Simulation summary

Calculations on an O atom (of a hydroxyl; neighbours Zn at 1.95 Å (which has 4 O), Zn at 2.24 Å (5 O), In at 2.25 Å (6 O); H at 0.967 Å; 0.97 Å from the defect) at interstitial H (charge -1; as a hydroxyl; nearest metals Zn at 2.4 Å, Zn at 2.4 Å, In at 2.5 Å, Ga at 2.6 Å and In at 2.6 Å) in amorphous InGaZnO4 (cooled at 270 K/ps) with LAK ΔSCF on r2SCAN geometries (remark: a learned potential made the glass; metals trap two of the electrons, and in HSE06 such forms are almost never as stable as charge +1; without the cell's charged background, about 0.2 eV higher per unit of positive charge) yield a core-level O 1s binding-energy shift (relative to its element's mean in the defect-free film) of 1.07 eV.